Compound, Symmetry, Case, Theory, Work function Φ [eV]
Al2Ru, -, "(10-10)-cut slab, parent-cubic {211} orientation, with a thickness of about 15 Å", GGA-PBEsol, 4.34
Se6Sn2Ta, -, nanosheet, GGA-PBEsol, 5.36
AlBMo MAB phase (001) surface, "Cmcm, #63", 6.2 Å thin film, vdW-DF, 4.20
Al3Zn, Pm-3m, "(111) surface, 13.9 Å film", GGA-PBE, 4.09
PW (11-20) surface, "P-6m2, #187", 11.2 Å thin film, GGA-PBEsol, 4.74
C3GeSi3Sn (010) surface, "Cm, #8", 3.4 Å thin film, GGA-PBE, 4.72
Ca2CuO3, -, "(001)-cut slab, around 12 Å in thickness", r²SCAN, 2.71
O2Sn, -, "In(Sn) in a sheet, doped with 14.3% indium", GGA-PBE, 8.17